Rb2NbBr6Cl (Fd-3m) by DFT-r2SCAN => V/N 36.5 Å³/atom
Ca4GdO(BO3)3 (Cm, no. 8) by DFT-PBE => total magnetic moment per atom 0.00 μB/atom
LiO3 (Cmc2_1, no. 36) by DFT-r2SCAN => calculated density 2.09 g/cm³, energy above the convex hull of competing phases 123 meV/atom, cohesive energy Ec 3.18 eV/atom
Sr2ScReO6 (I4/m, no. 87) by DFT-r2SCAN => E_form -2.95 eV/atom